{"formula": "tetragonal CuInGeSe4", "sg": "I-4, no. 82", "case": "electrons in the conduction band", "xc": "r2SCAN+SOC", "thermoelectric power at 900 K and a carrier density of 1e+18 cm⁻³ [μV/K]": -459, "thermoelectric power at 900 K and a carrier density of 1e+19 cm⁻³ [μV/K]": -278, "thermoelectric power at 900 K and a carrier density of 1e+20 cm⁻³ [μV/K]": -158, "thermoelectric power at 900 K and a carrier density of 1e+21 cm⁻³ [μV/K]": -101}
{"formula": "monoclinic Li2Nb4O11", "sg": "C2/m, no. 12", "case": "holes", "xc": "r2SCAN+SOC", "remark": "The holes are so heavy that they may hop rather than move in bands, which the calculation assumes", "thermoelectric power at 900 K and a carrier density of 1e+18 cm⁻³ [μV/K]": 808, "thermoelectric power at 900 K and a carrier density of 1e+19 cm⁻³ [μV/K]": 609, "thermoelectric power at 900 K and a carrier density of 1e+20 cm⁻³ [μV/K]": 411, "thermoelectric power at 900 K and a carrier density of 1e+21 cm⁻³ [μV/K]": 213}